Computed values

Crystal; Symmetry; Case; Theory; Remark; Energy of substitution [eV]
orthorhombic BaPd4B; Pnma; silver replacing palladium (11-fold site), 1 of 16 replaced; GGA-PBEsol; -; 0.5
tetragonal In4AlSb5; I-4; cadmium replacing aluminum, 1 of 4 replaced; r2SCAN+D3(BJ)-ATM; doubtful; 0.7
orthorhombic LaCuHf2N4; Cmcm; barium replacing lanthanum, 1 of 6 replaced; GGA-PBEsol; -; 2.5
cubic CuSbTe; P213; phosphorus replacing tellurium, 1 of 8 replaced; r²SCAN; -; 0.5